Simulation summary

compound	space group	functional	result
PtBaSbO6	P312, #149	DFT (r2SCAN)	states at the Fermi level per eV per atom of its element (Ba 5d) 0.015; states at the Fermi level per eV per atom of its element (Pt 5d) 0.45; states at the Fermi level per eV per atom of its element (Sb 5s) 0.002; states at the Fermi level per eV per atom of its element (Sb 5p) 0.015; states at the Fermi level per eV per atom of its element (O 2p) 0.12
Ce6PuCoTl2	Fm-3m	DFT (r2SCAN)	states at the Fermi level per eV per atom of its element (Ce 5d) 0.60; states at the Fermi level per eV per atom of its element (Ce 4f) 0.81; states at the Fermi level per eV per atom of its element (Pu 6d) 0.21; states at the Fermi level per eV per atom of its element (Pu 5f) 0.61; states at the Fermi level per eV per atom of its element (Co 3d) 0.12; states at the Fermi level per eV per atom of its element (Tl 6s) 0.014
In5Ag3Ba2	Ibam, #72	DFT (r2SCAN)	states at the Fermi level per eV per atom of its element (Ba 5d) 0.64; states at the Fermi level per eV per atom of its element (Ag 4d) 0.061; states at the Fermi level per eV per atom of its element (In 5s) 0.055; states at the Fermi level per eV per atom of its element (In 5p) 0.57
InAuTiMg	P4mm, #99	DFT (r2SCAN)	states at the Fermi level per eV per atom of its element (Ti 3d) 0.82; states at the Fermi level per eV per atom of its element (Au 5d) 0.065; states at the Fermi level per eV per atom of its element (In 5s) 0.079; states at the Fermi level per eV per atom of its element (In 5p) 0.24
LaMg2	P63/mmc	DFT (r2SCAN)	states at the Fermi level per eV per atom of its element (La 5d) 1.75; states at the Fermi level per eV per atom of its element (La 4f) 0.15
AuScGe	P-62m, #189	DFT (r2SCAN)	states at the Fermi level per eV per atom of its element (Sc 3d) 0.36; states at the Fermi level per eV per atom of its element (Au 5d) 0.026; states at the Fermi level per eV per atom of its element (Ge 4s) 0.002; states at the Fermi level per eV per atom of its element (Ge 4p) 0.074
SrMnRuAs2	I-4m2	DFT (r2SCAN)	states at the Fermi level per eV per atom of its element (Sr 4d) 0.27; states at the Fermi level per eV per atom of its element (Mn 3d) 0.37; states at the Fermi level per eV per atom of its element (Ru 4d) 0.83; states at the Fermi level per eV per atom of its element (As 4s) 0.026; states at the Fermi level per eV per atom of its element (As 4p) 0.28
IrRhCaGe2	I-4m2, #119	DFT (r2SCAN)	states at the Fermi level per eV per atom of its element (Ca 3d) 0.18; states at the Fermi level per eV per atom of its element (Rh 4d) 0.25; states at the Fermi level per eV per atom of its element (Ir 5d) 0.26; states at the Fermi level per eV per atom of its element (Ge 4s) 0.033; states at the Fermi level per eV per atom of its element (Ge 4p) 0.18